Simulation summary

LAK on r2SCAN geometries gives an O atom (bonded to 4 In at 2.14 to 2.22 Å) in a-InGaZnO4 (low density, 5.24 g/cc) (quenched structure 6, no defects) (remark: such values missed their lab check; a learned potential made the glass; the sign means little, as η is near 1) a ¹⁷O quadrupolar coupling constant C_Q of 1.59 MHz.